[a symmetry test for polarity (on r2SCAN+rVV10's structure)] chalcopyrite ZnSiAs2 in I-42d: ideal switching field = 0 MV/cm
[a symmetry test for polarity (on r2SCAN+rVV10's structure)] tetragonal Mn9Zn3O16 in #115: ideal switching field = 0 MV/cm
[a switching path (energies and Berry phases in r2SCAN)] Mg4CdSe5 in P3m1: ideal switching field = 23.4 MV/cm
[a switching path (energies and Berry phases in r2SCAN)] tetragonal Bi2Ba4O in #107: ideal switching field = 3.7 MV/cm